Simulation summary

Within r2SCAN+rVV10, the reaction O-Sb(OEt)2* + H2O + H2O → O-Sb(OH)(OEt)* + EtOH + H2O (co-reactant's ligand exchange; following O-H* + Sb(OEt)3 → O-Sb(OEt)2* + EtOH; the grafted Sb is bonded to one O of the surface) on α-cristobalite SiO<sub>2</sub>(101) with 4.9 single Si-OH groups per nm² (in-plane supercell area 1.63 nm²) is found to have a distance between H and O at the transition state, the shorter of two bonds the reaction forms of 1.08 Å, a TS bond distance H-O, longer of the two bonds formed in the reaction of 1.22 Å, a transition-state interatomic distance of the Sb–O bond made in the reaction of 2.19 Å, a R(O-H) in the transition-state geometry, shorter of the two bonds broken of 1.20 Å, a transition-state interatomic distance of the O–H bond broken in the reaction, larger of two values of 1.37 Å and a TS bond length of the Sb–O bond that is cleaved of 2.09 Å.

H<sub>2</sub>O on nickel-terminated δ-Ni<sub>2</sub>Si(100) (axes b < a < c) with a pre-existing silicon coverage of 15.3 atoms per nm² (slab cell with a surface area of 1.05 nm²) was studied in RPBE//rev-vdW-DF2 (remark: the same calculation in rev-vdW-DF2 missed its lab check on clean surfaces), where its adsorption energy (negative values indicate binding) equals -0.12 eV and its shift in adsorption energy vs. the clean surface (positive if weaker) equals 0.22 eV.

Within ωB97X-D3(BJ), the homogeneous gas-phase protolytic reaction between GeH<sub>2</sub>(OCH<sub>3</sub>)<sub>2</sub> and CH<sub>3</sub>OH producing GeH(OCH<sub>3</sub>)<sub>3</sub> and H<sub>2</sub> is found to have a ΔS‡(298 K, 1 bar) relative to separated reactants on the singlet surface of -165.9 J/(mol K) and a ZPE(TS) − ΣZPE(isolated reactants) for the singlet path of -6.5 kJ mol⁻¹.

Within r2SCAN on r2SCAN+rVV10 geometries, a C atom (in CH3; bonded to 3 H, and to 3 Cu of the surface) of reacted CdMe2 (split into CH3Cd (on Cu) and CH3 (on Cu)) on clean Cu(111) surface (adsorbate coverage of 1.14 per nm²) (remark: other products may be lower) is found to have a net Bader charge of the carbon atom in the ground state of -0.39 e, a Bader charge on core-ionised C, counting the hole's positive charge of -1.22 e and an increase in the adsorbate's Bader electron population with the core hole (an overestimate of the charge transfer) of 0.66.

the gas-phase ligand exchange WH2Cp2 + SiH3N(CH3)2 → WH(N(CH3)2)Cp2 + SiH4 was studied in transition-state theory with Eckart tunneling on PW6B95-D3(BJ)//ωB97X-D3(BJ) (remark: not checked against measurements; part of the path wasn't followed, so the barrier may be higher), where its log10 of the high-pressure-limit rate constant (cm³ molecule⁻¹ s⁻¹) at 100 °C equals -47.7, its log10 of the high-pressure-limit rate constant (cm³ molecule⁻¹ s⁻¹) at 200 °C equals -41.1, its log10 of the high-pressure-limit rate constant (cm³ molecule⁻¹ s⁻¹) at 300 °C equals -36.7 and its log10 of the high-pressure-limit rate constant (cm³ molecule⁻¹ s⁻¹) at 400 °C equals -33.6.

Within r2SCAN, one additional O atom incorporated in an amorphous W<sub>64</sub>B<sub>20</sub>N<sub>16</sub> matrix (averaged over structural models) (remark: not checked against measurements; a most stable site has a host atom moved to another place, and a lower one may have been missed; a learned potential made the glass) is found to have a zero-point correction to the solution energy at the most stable site (from triplet O2 gas) of 0.04 eV.

A surface Ta atom (bonded to 5 N, and to Cl of the adsorbate; 0.5 Å below the adsorbate-free surface's top heavy atom; one of 3 alike) beside reacted GaCl3 (split into Cl2Ga (on Ta) and Cl (on Ta)) on distorted, bare (100) slab of cubic TaN (adsorbate coverage of 0.65 per nm²) was studied in RPBE ΔSCF on r2SCAN+rVV10 geometries (remark: its lab check passed, but had no case like this; the thin slab distorts; the surface is metastable, as it has a lower form; the slab is probably too thin, so it may be 0.4 eV off; its calibration, in a metal, may not carry over; other products may be lower), where its Ta 4f7/2 core-level binding energy relative to E<sub>F</sub> (calibrated against one experimental peak) equals 23.89 eV.

The etch step (*C)3CH + H(g) → (*C)2CH2 + *C• (H• breaking the C-C back bond) on diamond(111), with one H on each top C atom (0.88 nm² cell) was studied in RPBE//r2SCAN+rVV10 (remark: not checked against measurements), where its pre-reaction adsorption energy (negative = favorable) equals 0.07 eV and its energy of reaction (infinitely separated reactants to product) equals 1.77 eV.

An ordered monolayer of the amine C18H39N (R-NH2 → RNH2*, R = octadecyl) on adsorbate-free GaN(10-10) (2.43 molecules per square nanometre, with 2 in the computational cell) was studied in BEEF-vdW on rev-vdW-DF2 geometries (remark: this kind of calculation missed its lab check; such changes were mostly too negative; protons moved, so the layer isn't quite the equation's product), where its work function change upon coating (vacuum level shift, no band bending) equals -0.45 eV.

Within r2SCAN, an O atom (bonded to 3 In; 3.02 Å from the defect) at interstitial H (charge +1; as a hydroxyl; nearest metals Zn at 2.5 Å, In at 2.8 Å, In at 2.9 Å, In at 2.9 Å and In at 3.0 Å) in amorphous indium gallium zinc oxide with an atomic ratio of In:Ga:Zn = 10:1:1 (remark: not checked against measurements; a learned potential made the glass; without the cell's charged background, about 0.2 eV higher per unit of positive charge; with the core hole its sign may differ) is found to have an initial-state O 1s binding energy relative to the average for oxygen in the defect-free film of 0.01 eV and a ΔE<sub>B</sub>(O 1s, initial state) with respect to the same site in the defect-free cell of 0.12 eV.

Within r2SCAN, a (110)-oriented HfSi<sub>2</sub> surface (Cmcm) (C49 structure, axes c < a < b, 17.7 Å slab, relaxed in the 1×1 cell, cut between atomic planes 0.70 Å apart, with Si outermost on both sides, on one of the slab's two faces, for the Si atom 2.38 Å below the outermost atom) (remark: r2SCAN probably overstates the clean faces' magnetism; may depend on the slab's thickness; the slab may have begun to change phase, so it may depend on the thickness) is found to have an outward relaxation relative to the bulk-terminated position of 0.01 Å, an in-plane displacement from the bulk position of 0.05 Å, a q<sub>Bader</sub> of -0.99 e, a shortest Si-Si interatomic distance of 2.391 Å and an atomic moment μ<sub>at</sub> of 0.00 μ_B.

Within r2SCAN with semicore states, a Zn atom (bonded to 4 O at 1.91 to 2.12 Å) in amorphous indium gallium zinc oxide with an atomic ratio of In:Ga:Zn = 2:1:1 (melt-quench model no. 8, without defects) (remark: such values missed their lab check; a learned potential made the glass; the sign means little, as η is near 1) is found to have a C_Q (e²qQ/h) of ⁶⁷Zn of -22.9 MHz.

the gas-phase reaction Si(OCH3)3(CH2CH2CH3) + Si(OH)(OSiH3)3 → Si(OH)(OCH3)2(CH2CH2CH3) + Si(OCH3)(OSiH3)3 (second reactant: a molecular model of a lone silanol; surface modeled: silica) was studied in ωB97X-D3(BJ), where its ΔS<sub>rxn</sub> at 298 K and 1 bar equals 7.1 J/(mol K) and its ΣZPE(products) − ΣZPE(reactants) equals -1.3 kJ mol⁻¹.

defective anatase TiO<sub>2</sub> (16 f.u. cell, 4 Ti → V, 1 Ti vacancy) (lowest-energy configuration found, zero stress, space group C2) was studied in DD-PBE0 on r2SCAN+rVV10 geometries (remark: not checked against measurements), where its calculated electronic band gap equals 3.11 eV.

Within PBE0-D3(BJ) on r2SCAN+rVV10 geometries, the reaction Si-C + H2S → Si-SH + H-C of one molecule with one Si-C bond in SiCO glass without hydrogen (carbon content 9 at.%, represented by Si<sub>42</sub>C<sub>10</sub>O<sub>64</sub>) (at one bond of length 2.05 Å chosen for a low saddle-point energy, nearest neighbours 2 O and 2 C for the attacked Si and 4 Si for the leaving C (at 100°, 101° and 113° relative to the bond)) (remark: not checked against measurements; the glass is a bond-switching model) is found to have an encounter complex energy relative to the infinitely separated molecule and glass of -0.49 eV.

Within r2SCAN, B on Al's site next to Si on Al's site in wurtzite AlN (P63mc) (charge -1) (remark: such values missed their lab check) is found to have an initial-state N 1s core-level binding energy shift relative to the pristine crystal for an atom 3.7 Å from the defect center of 0.18 eV, an initial-state N 1s core-level binding energy shift relative to the pristine crystal for an atom 4.2 Å from the defect center of -0.71 eV, an initial-state N 1s core-level binding energy shift relative to the pristine crystal for an atom 4.7 Å from the defect center of -0.69 eV and an initial-state N 1s core-level binding energy shift relative to the pristine crystal for an atom 4.8 Å from the defect center of -1.03 eV.

N substituting for O near the a-HfO<sub>2</sub>/a-In<sub>3</sub>GaZn<sub>2</sub>O<sub>8</sub> interface (site in the amorphous HfO<sub>2</sub> film, 0.5 Å off interface 1, bonds to 2 hafnium, 1 indium and 1 zinc) was studied in TASK (remark: one site in one model; a metastable level in HSE06; includes a wider rearrangement of the stack; the same calculation in HSE06 missed its lab check), where its thermodynamic transition level ε(+1/0) relative to the valence band maximum of amorphous In<sub>3</sub>GaZn<sub>2</sub>O<sub>8</sub> equals 0.39 eV.

A Ga atom (with a share of the trapped electrons; neighbours O at 1.92, 1.92 and 1.92 Å; H at 1.83 Å; nearest metal Ga at 2.45 Å; 1.28 Å from the defect) at an O vacancy holding one H (charge -1; as H on metal; the missing O was bonded to 1 In and 2 Ga; nearest metals Ga at 1.3 Å, Ga at 1.8 Å, In at 2.4 Å, Ga at 3.1 Å and Ga at 3.6 Å) in non-crystalline In-Ga oxide of metal composition In:Ga = 1:5 was studied in HSE06 on r2SCAN geometries (remark: such values missed their lab check; a learned potential made the glass; the structure isn't a minimum in HSE06; it may ionize in a larger cell; metals trap two of the electrons, and in HSE06 such forms are almost never as stable as charge +1; the sign means little, as η is near 1), where its ⁷¹Ga QCC (C_Q) equals -14.6 MHz and its η (EFG) equals 0.91.

Within DD-PBE0 on HSE06 geometries, a pair made of a substitutional lutetium impurity at the hafnium site and a copper interstitial defect (Lu<sub>Hf</sub>–Cu<sub>i</sub>) in monoclinic HfO<sub>2</sub> (P2<sub>1</sub>/c) (charge -1, spin 1/2, about C1 symmetry, nucleus: Hf with 7 O at 2.07 to 2.28 Å and 1 Cu at 2.69 Å, 2.69 Å from the atom with the most spin) (remark: hardly checked against measurements for such a metal; this charge is never the stable one; the orbital term is left out, and may be large; the isotropic part lacks core polarization) is found to have a Hf-177 isotropic HFCC of -2.20 MHz and a ¹⁷⁷Hf dipolar HFC A<sub>dip</sub> (A∥ = A<sub>iso</sub> + 2A_dip) of 3.56 MHz.

A pair made of a substitutional aluminum impurity at the magnesium site and a magnesium-site vacancy (Al<sub>Mg</sub>–V<sub>Mg</sub>) in MgO (Fm-3m) (charge 0, spin 1/2, about Cs symmetry, nucleus: O with 6 Mg at 2.08 to 2.16 Å, 2.92 Å from the atom with the most spin, mean of 2 alike) was studied in HSE06 (remark: HSE06, which gave the structure, may spread the hole too far; its structure isn't quite that of the measured centre), where its smallest-magnitude principal value of the ¹⁷O hyperfine tensor equals 2.92 MHz, its ¹⁷O A-tensor eigenvalue of intermediate magnitude equals 2.95 MHz, its largest-magnitude principal value of the ¹⁷O hyperfine tensor equals -12.8 MHz and its core spin-polarisation contribution to A<sub>iso</sub>(¹⁷O) equals 4.21 MHz.

Within optB86b-vdW on r2SCAN geometries, vacancy-mediated migration of zinc in Mo<sub>3</sub>Al (Pm-3n) (substitutional on the Mo site, paired with a Mo vacancy, chemical potentials limited by the elemental phases or spontaneous vacancy formation, competing compounds neglected) (remark: the same calculation in r2SCAN missed its lab check; an upper bound; diffusion in real samples may be far faster) is found to have an activation energy of diffusion with equilibrium vacancies, Mo-rich of 5.62 eV and an activation energy of diffusion with equilibrium vacancies, Al-rich of 5.32 eV.

Within rev-vdW-DF2, the sublimation 1/4 Cu4(C6H6F9O3P)4(O2CCF3)4(s) → CuC8F12H6O5P(g) (C6H6F9O3P has SMILES FC(F)(F)COP(OCC(F)(F)F)OCC(F)(F)F) (molecular crystal, SG C2/c, 2 f.u./primitive cell, disordered structure treated as ordered) (remark: this method missed its lab check on differences between like compounds; this functional's sublimation energies depend on the pseudopotentials) is found to have an E<sub>sub</sub> (no ZPE or thermal corrections) of 156.5 kJ mol⁻¹ and a Δ<sub>sub</sub>H at 298 K (approximated by static Δ<sub>sub</sub>E − 2RT) of 151.5 kJ mol⁻¹.

Within r2SCAN, a vacant oxygen site near the boundary between amorphous SiO<sub>2</sub> and the (010) face of β-phase Ga<sub>2</sub>O<sub>3</sub> (2-coordinated site (all Si) in amorphous SiO<sub>2</sub>, 1.5 Å away from interface 1) (remark: one site in one model; shallow levels aren't counted; includes a wider rearrangement of the stack) is found to have a stable charge state at E<sub>F</sub> = VBM of β-Ga<sub>2</sub>O<sub>3</sub> of 2 e and a ground-state charge q at the n-type limit (E<sub>F</sub> = CBM) of β-Ga<sub>2</sub>O<sub>3</sub> of 0.00 e.

Be on Al's site in Al4Sb3As (P-43m) (an ordered alloy) was studied in r2SCAN+rVV10, where its Bader charge of the Be atom in charge state -1 equals 1.51 e.